Simulation summary

r²SCAN+rVV10 gives Na₄CP₂O₇·2H₂O (P4̄) an energy above hull (E_hull) of 146 meV per atom, a cohesive energy (E_coh) of 4.50 eV per atom and a density of 2.34 g cm⁻³.